{"compound": "GdRhH6", "space_group": "R-3m", "method": "DFT-PBEsol", "ΔE_f [eV per atom]": -0.47}
{"compound": "Ba2ZnPb", "space_group": "Fm-3m", "method": "DFT-PBEsol", "ΔE_f [eV per atom]": -0.40}
{"compound": "InAgAuCu", "space_group": "P42/mmc, No. 131", "method": "DFT-r2SCAN", "ΔE_f [eV per atom]": -0.05}
{"compound": "InTiHf2C", "space_group": "P4/mmm, No. 123", "method": "DFT-r2SCAN", "ΔE_f [eV per atom]": -0.60}
{"compound": "Ir3Ru3Ti3CdMg2", "space_group": "Imm2, No. 44", "method": "DFT-HSE06", "ΔE_f [eV per atom]": -0.62}
{"compound": "AuScGe", "space_group": "F-43m, No. 216", "method": "MACE-MPA-0 (machine-learned potential)", "ΔE_f [eV per atom]": -0.67}
{"compound": "Bi2Ba5OS", "space_group": "P4/mmm, No. 123", "method": "DFT-HSE06", "ΔE_f [eV per atom]": -1.69}
{"compound": "PdPtCl6", "space_group": "R-3", "method": "DFT-PBEsol", "ΔE_f [eV per atom]": -0.44}